First-principles data

## SiH(NMe2)3 adsorbed on Si(100)-(2×1), with one NH2 and one H on each dimer, and every NH2 on the same side of the row, non-dissociative adsorption, θ = 0.85 nm⁻²
r2SCAN+rVV10 results
closest nonbonded contact between adsorbate C and surface H: 2.73 Å

## CH4 adsorbed on hydroxylated α-Al2O3(0001), with 15.3 bridging OH per nm², coverage 0.73 per nm², intact
r2SCAN+rVV10 results
closest nonbonded contact between adsorbate C and surface H: 2.51 Å
largest C-H bond length change upon adsorption: 0.003 Å